Simulation summary

InGaZnO$_{4}$ in the amorphous phase, O atom (bonded to 3 In and 1 Zn; 3.88 Å from the defect) at an O vacancy holding one H (charge +1; as H on metal; the missing O was bonded to 2 In and 2 Zn; nearest metals Zn at 1.9 Å, In at 2.0 Å, In at 2.4 Å, Zn at 2.5 Å and Zn at 3.8 Å); r2SCAN (remark: such values missed their lab check; a learned potential made the glass); electric quadrupole coupling constant C_Q of the O-17 nucleus -2.09 MHz; EFG asymmetry parameter η 0.88